Simulation summary

compound  space group  system  method  remark  result
Ni2CrTi3(PO4)6  R3  at 600 K  r2SCAN+U  -  median MFP of heat-carrying phonons 21 nm; median group speed of heat-conducting phonon modes 4.0 km/s; median τ of heat-carrying phonons 3.5 ps
BaFe(SO4)2  P-1  -  r2SCAN+U  without LO-TO splitting  highest-frequency Γ mode without LO–TO splitting 1168 cm^-1
BiInS2  C2/c, monoclinic  -  r2SCAN + spin-orbit coupling  The undoped crystal's own electrons and holes change the coefficient by 10 μV/K or more up to 10²¹ per cm³ at 300 K, up to 10²¹ at 600 K and up to 10²¹ at 900 K, and the second set's often at heavier doping and lower temperature too. Those values, of which some even have their sign reversed, hang on the overlap, and on giving electrons and holes the same relaxation time. r2SCAN can close a real gap. HSE06 gives these bands no gap  intrinsic charge-carrier density (n_i, 300 K) 3.1e+21 cm^-3; intrinsic charge-carrier density (n_i, 600 K) 3.1e+21 cm^-3; intrinsic charge-carrier density (n_i, 900 K) 3.1e+21 cm^-3
SrCu2O2  I41/amd, tetragonal  -  DFT (r2SCAN)  -  explicit (electron-phonon) part of the temperature derivative of the energy gap at 300 K -0.55 meV/K; electron-phonon zero-point renormalization of the band gap (fixed lattice) -149 meV; explicit electron-phonon contribution to the E_g shift at 300 K (zero-point plus thermal) -266 meV